Sr2ZrRuO6 [P4/mmm], started as P4mm
functional: MACE-MPA-0 (machine-learned potential)
E<sub>f</sub>: -2.62 eV atom⁻¹